α-quartz SiO$_{2}$, Ge–O complex (Ge$_\text{Si}$–O$_\text{i}$), charge -1, spin 1/2, about C1 symmetry, nucleus: O with 2 Si at 1.60 to 1.61 Å, 2.76 Å from the atom with the most spin by DD-PBE0 on HSE06 geometries -> ¹⁷O A$_{iso}$ -4.71 MHz, anisotropic part b of the ¹⁷O hyperfine interaction (A∥ = a$_{iso}$ + 2b) -1.32 MHz, ¹⁷O quadrupole coupling constant -5.79 MHz, integrated spin magnetization in the atom's Voronoi volume 0.007 electrons
monoclinic HfO$_{2}$ (space group P2$_{1}$/c), H at an interstitial site (H$_\text{i}$), charge 0, spin 1/2, about C1 symmetry, nucleus: O with 3 Hf at 2.05 to 2.14 Å and 1 H at 2.18 Å, 2.18 Å from the atom with the most spin by r2SCAN on HSE06 geometries (remark: this charge is never the stable one; in a test radical the isotropic part was over 25% off the all-electron value) -> ¹⁷O A$_{iso}$ -18.5 MHz, anisotropic part b of the ¹⁷O hyperfine interaction (A∥ = a$_{iso}$ + 2b) -4.80 MHz
sapphire (Al$_{2}$O$_{3}$), Mg on the Al site (MgAl), charge 0, spin 1/2, about C1 symmetry, nucleus: O with 3 Al at 1.87 to 2.05 Å and 1 Mg at 2.34 Å, with the most spin by DFT-HSE06 -> ¹⁷O A$_{iso}$ -49.6 MHz, anisotropic part b of the ¹⁷O hyperfine interaction (A∥ = a$_{iso}$ + 2b) -109 MHz, ¹⁷O quadrupole coupling constant -11.9 MHz, η$_{Q}$ 0.22, integrated spin magnetization in the atom's Voronoi volume 0.698 electrons, s-orbital spin population in the atom's PAW sphere 0.011 electrons
m-ZrO$_{2}$, La on the Zr site (LaZr), charge +2, spin 3/2, about C1 symmetry, nucleus: O with 3 Zr at 2.16 to 2.30 Å and 1 O at 2.39 Å, with the most spin by PBEsol on HSE06 geometries (remark: a lower, rearranged state exists) -> ¹⁷O A$_{iso}$ -6.49 MHz, anisotropic part b of the ¹⁷O hyperfine interaction (A∥ = a$_{iso}$ + 2b) -25.7 MHz, ¹⁷O quadrupole coupling constant -8.35 MHz, integrated spin magnetization in the atom's Voronoi volume 0.531 electrons
rutile TiO$_{2}$, Ga on the Ti site (GaTi), charge 0, spin 1/2, about C1 symmetry, nucleus: O with 3 Ti at 1.92 to 2.01 Å, 2.74 Å from the atom with the most spin, mean of 2 alike by DFT-HSE06 -> ¹⁷O A$_{iso}$ -3.06 MHz, anisotropic part b of the ¹⁷O hyperfine interaction (A∥ = a$_{iso}$ + 2b) -3.35 MHz, ¹⁷O quadrupole coupling constant 1.69 MHz, η$_{Q}$ 0.75, integrated spin magnetization in the atom's Voronoi volume 0.017 electrons, s-orbital spin population in the atom's PAW sphere 0.001 electrons